Simulation summary

| compound | case | theory | remark | mean ICOHP of the intact back bonds to Al before the modification (lifted surface Al bonded to 1 Br of the added atoms) [eV] | mean ICOHP of the intact back bonds to Al after the modification (lifted surface Al bonded to 1 Br of the added atoms) [eV] |
|---|---|---|---|---|---|
| initially bare Al(100), after adsorbing 3.1 Br per nm² | 1.27 nm² cell | r2SCAN+rVV10 | a rebuilt layer, which a real surface needn't reach; from a provisional projection | -2.57 | -2.96 |